Computed values

Compound & Case & Method & Remark & log₁₀ of the uptake-rate ratio of oxidized TiN to SiO2 at 150 °C & log₁₀ of the uptake-rate ratio of oxidized TiN to SiO2 at 250 °C & log₁₀ of the uptake-rate ratio of oxidized TiN to SiO2 at 350 °C \\
\hline
TiN(111) bearing a full monolayer of O on the next N sites, one third of them capped with H, vs. amorphous SiO2 at 4.1 OH/nm² & initial uptake of HfCl4 after the inhibitor trimethoxy(propyl)silane (100 Pa; a layer with a one-molecule gap in each cell wherever it stays), precursor pressure of 10 Pa & transition-state theory on r²SCAN+rVV10 (no better than guessing on published processes) & this method missed its lab check on sticking probabilities; first steps on ideal surfaces, not a film's selectivity; one patch of a glass that a learned potential made; the slab has a lower form; this approach missed its lab check on selectivity & 0.0 & 0.0 & 0.0 \\